With rev-vdW-DF2, we obtain for the band of the Si-O stretch of O bonded to C and Si (mixed with the symmetric Si-C stretch of CH3 bonded to Si; one mode per cell) at the reacting site after the step O-H* + SiMe3(OEt) → O-SiMe2(OEt)* + CH4 on α-cristobalite SiO2(101) with 4.9 single silanols per nm² (1.6 nm² cell) (remark: not checked against measurements; the product may have lower forms) an infrared intensity (per cell, field normal to the surface) of 12 km/mol.

With GGA-PBEsol, we obtain for the band of the scissor of SiH2 bonded to two O (mixed with the Si-O stretch of O bonded to Ga and Si; one mode per cell) at the reacting site after the step O-SiH3* + H2O → O-SiH2(OH)* + H2 (earlier: SiH3(NiPr2) binds at O-H and loses NiPr2 as HNiPr2) on a-InGaZnO4 with 6.9 surface OH sites per nm² (1.2 nm² surface cell) (remark: not checked against measurements; one small patch, and a learned potential made the glass; the product may have lower forms) an infrared intensity (per cell, field normal to the surface) of 6.2 km/mol.

Calculations on the band of the Zn-C stretch of CH2 bonded to C and Zn (one mode per cell) at the reacting site after the step ZnEt2 → ZnEt* + Et* on uncovered (111) face of iridium (1.0 nm² surface cell) with GGA-PBEsol (remark: not checked against measurements; the product may have lower forms) yield an infrared intensity (per cell, field normal to the surface) of 2.2 km/mol.

With rev-vdW-DF2, we obtain for the band of the antisymmetric deformation of CH3 bonded to N (the lower in wavenumber of 2 such; one mode per cell) at the reacting site after the step Hf(NMe2)4 → Hf(NMe2)3* + NMe2* on Ru(0001), with a quarter layer of O in hcp hollows (2×2) (1.0 nm² surface cell) (remark: not checked against measurements; the product may have lower forms) an infrared intensity (per cell, field normal to the surface) of 0.4 km/mol.

Calculations on the band of the Si-N stretch of NH2 bonded to Si (one mode per cell) at the reacting site after the step N-H* + SiMe2(NMe2)2 → N-SiMe(NMe2)2* + CH4 on β-Si3N4(0001) with 6.0 NH2/nm² and 6.0 NH/nm² (1.5 nm² surface cell) with GGA-PBEsol (remark: not checked against measurements; the product may have lower forms) yield an infrared intensity (per cell, field normal to the surface) of 7.0 km/mol.

Calculations on the band of the bend of OH bonded to Al and Hf (one mode per cell) at the reacting site after the step O-H* + HfCl4 → O-HfCl3* + HCl on a-Al2O3 with 7.2 surface OH sites per nm² (1.1 nm² surface cell) with r2SCAN+rVV10 (remark: not checked against measurements; one small patch, and a learned potential made the glass; other bonds also changed, which the equation doesn't show; the product may have lower forms) yield an infrared intensity (per cell, field normal to the surface) of 42 km/mol.

With GGA-PBEsol, we obtain for the band of the antisymmetric Sn-H stretch of SnH2 bonded to Ge (one mode per cell) at the reacting site after the step SnH4(g) → SnH3* + H* (at neighbouring atoms of two dimers in one row (bare Si and bare Ge)) on clean Si(001)-2×1 (2.4 nm² cell) (remark: not checked against measurements; the product may have lower forms) an infrared intensity (per cell, field normal to the surface) of 2.3 km/mol.

Calculations on the band of the up-and-down vibration of H bonded to three Mo (mixed with the in-plane vibration of H bonded to three Mo; one mode per cell) at the reacting site before the step SiH3* → SiH2* + H* (earlier: SiH4 dissociates at its bond to H) on uncovered (110) face of molybdenum (1.1 nm² surface cell) with rev-vdW-DF2 (remark: not checked against measurements) yield an infrared intensity (per cell, field normal to the surface) of 0.1 km/mol.